{"formula": "Bi2O2S", "sg": "#164", "case": "hole-type charge carriers", "xc": "HSE06+SOC", "highest power factor over relaxation time (with a coefficient of at least 100 microvolt per K, 300 K) [×10¹⁰ W/(m K² s)]": 23}
{"formula": "Chevrel phase CeMo6S8", "case": "at 300 K", "xc": "r2SCAN", "median free path (heat carriers) [nm]": 40, "median speed (heat carriers) [km/s]": 2.7, "median lifetime (heat carriers) [ps]": 16}
{"formula": "SrP", "sg": "#189", "case": "conduction-band electrons", "xc": "r²SCAN+SOC", "remark": "The undoped crystal's own electrons and holes change the coefficient by 10 μV/K or more up to 10¹⁸ per cm³ at 900 K, and the second set's often at heavier doping and lower temperature too. Those values hang on the gap, and on giving electrons and holes the same relaxation time. r2SCAN usually makes a gap too narrow. HSE06 gives these bands a gap of 1.12 eV", "Seebeck coefficient at 600 K (doping 1e+18 per cm³) [μV/K]": -525, "Seebeck coefficient at 600 K (doping 1e+19 per cm³) [μV/K]": -332, "Seebeck coefficient at 600 K (doping 1e+20 per cm³) [μV/K]": -164, "Seebeck coefficient at 600 K (doping 1e+21 per cm³) [μV/K]": -90}
{"formula": "Co2Pt3Cu", "sg": "#123", "xc": "PBEsol", "current weighted mean free path at 300 K [nm]": 30, "currents spin polarisation towards the majority [%]": 80}